Crystal; Symmetry; Method; ΔHf [eV atom⁻¹]
Rb₃Sc(BO₃)₂; P3̄m1; DFT (r2SCAN); -2.61
Sr3Fe2AmO8; P1; r²SCAN+U; -2.63
SrLaAu₃; Cmcm; DFT (r2SCAN); -0.85
SrLaCuTe2Se; Cmcm; r²SCAN+rVV10; -1.57
KTmSe2; R-3m; r²SCAN+rVV10; -2.05
Sr5In2Ge; I4/mcm; DFT (r2SCAN); -0.46
Ce5Ta2O12; C2/m; r²SCAN+U; -3.65
Gd₃Mg₂Au₃Al; Amm2; DFT (r2SCAN); -0.74
SrBiRhO₆; P3̄1c; DFT (r2SCAN); -1.39
Sr2YWO6; C2/m; r²SCAN+U; -3.14
RbSrNbSe₄; P2₁/m; r²SCAN+rVV10; -1.47
Sc₄Ir₇Ge₆; Im3̄m; DFT (r2SCAN); -0.93
MgInGa₂; Pmmn; DFT (r2SCAN); -0.01
YPdPtAu; Pmmm; DFT (r2SCAN); -0.93
NbMoNi₁₄; P4/mmm; DFT (r2SCAN); -0.04
RbNa₂MoF₆; Pnnm; r²SCAN+U; -2.94